Computed values

InGaZnO4 (amorphous), O vacancy holding one H (charge 0; as H on metal; the missing O was bonded to 1 In, 1 Ga and 1 Zn; nearest metals Ga at 1.6 Å, In at 1.8 Å, Ga at 2.6 Å, Ga at 3.5 Å and Ga at 3.6 Å) / HSE06 on r2SCAN geometries (remark: not checked against measurements; a learned potential made the glass; the structure isn't a minimum in HSE06; this form is never the stable one in HSE06) / square root of the second central moment of the full EPR spectrum due to In, Ga and H hyperfine interactions 232.7 mT / rms width of the whole ESR spectrum from In, Ga and H hyperfine coupling with the dominant nucleus omitted 11.7 mT / spin participation number divided by the number of atoms in the cell (N ≈ 170) 0.043